At the MS2 level, CoCu (R-3m) (uniaxially strained by +0.75% along [11-20]) shows a density of states within about 0.2 eV of the Fermi level of 0.469 states/eV per atom, a mean Fermi velocity of 5.704 10⁵ m/s, a spin polarisation near the Fermi level of -33.88 % and a largest spin moment on one atom of 1.817 μB.
According to GGA-PBE, Co2PF (R-3m) (under 6 GPa) has a density of states within about 0.2 eV of the Fermi level of 0.688 states/eV per atom and a mean Fermi velocity of 2.703 10⁵ m/s.
At the r²SCAN+rVV10 level, Sn2S2SeTe (P3m1) shows a density of states within about 0.2 eV of the Fermi level of 0.245 states/eV per atom.
At the GGA-PBE level, VWN2 (Imm2) shows a density of states within about 0.2 eV of the Fermi level of 0.528 states/eV per atom and a mean Fermi velocity of 3.843 10⁵ m/s.
At the LDA level, Cr2SbP2 (P63/mmc) shows a density of states within about 0.2 eV of the Fermi level of 1.020 states/eV per atom.
At the r²SCAN level, NiAs-type NiBi shows a density of states within about 0.2 eV of the Fermi level of 0.626 states/eV per atom and a mean Fermi velocity of 6.073 10⁵ m/s.
According to GGA-PBEsol, Nb2CAs MAX phase (P63/mmc) ((0001) plane strained biaxially by +2.4%, remaining dimensions unchanged) has a density of states within about 0.2 eV of the Fermi level of 0.351 states/eV per atom, an energy relative to the unstrained cell of 22.70 meV/atom and a mean in-plane stress, positive in tension of 10.43 GPa.
At the rev-vdW-DF2 level, AlInCO (R3m) (at 20 GPa) shows a density of states within about 0.2 eV of the Fermi level of 0.209 states/eV per atom.
According to GGA-PBE, IrPt2NiSi4 (Pm) has a density of states within about 0.2 eV of the Fermi level of 0.252 states/eV per atom.
At the GGA-PBE level, Ta2NbCN2 (Pm) (+2.25% uniaxial strain along [010], other dimensions held) shows a density of states within about 0.2 eV of the Fermi level of 0.231 states/eV per atom, an energy relative to the unstrained cell of 11.23 meV/atom and a uniaxial stress, positive in tension of 13.32 GPa.
At the LDA level, MnMoGe2 (P21) (+2% biaxial strain in the (001) plane, other dimensions held) shows a density of states within about 0.2 eV of the Fermi level of 0.670 states/eV per atom, a spin polarisation near the Fermi level of 1.87 % and a largest spin moment on one atom of 2.443 μB.
According to GGA-PBE, B2 CoFe ((001) plane strained biaxially by +2%, remaining dimensions unchanged) has a density of states within about 0.2 eV of the Fermi level of 0.701 states/eV per atom, a mean Fermi velocity of 3.913 10⁵ m/s, a spin polarisation near the Fermi level of -54.55 %, a largest spin moment on one atom of 2.818 μB, an energy relative to the unstrained cell of 11.48 meV/atom and a mean in-plane stress, positive in tension of 7.952 GPa. Experiment gives unstrained CoFe (ordered CsCl type, Pm-3m) an ordered moment of 3.05 μB (for Fe, approximate).
At the GGA-PBEsol level, CuInO2 (P4mm) (under 1.5 GPa) shows a density of states within about 0.2 eV of the Fermi level of 0.326 states/eV per atom and a mean Fermi velocity of 5.276 10⁵ m/s.
According to GGA-PBE, WC-type TaN ((0001)-plane biaxial strain: -1%) has a density of states within about 0.2 eV of the Fermi level of 0.031 states/eV per atom, an energy relative to the unstrained cell of 5.514 meV/atom and a mean in-plane stress, positive in tension of -8.341 GPa.
According to GGA-PBEsol, B1 LaAs (+1% strain along the [111] axis, no transverse cell relaxation) (remark: doubtful) has a density of states within about 0.2 eV of the Fermi level of 0.113 states/eV per atom.
According to GGA-PBE, δ-WN ((0001)-plane biaxial strain: -0.8%) has a density of states within about 0.2 eV of the Fermi level of 0.522 states/eV per atom, a mean Fermi velocity of 7.046 10⁵ m/s, an energy relative to the unstrained cell of 3.032 meV/atom and a mean in-plane stress, positive in tension of -5.786 GPa.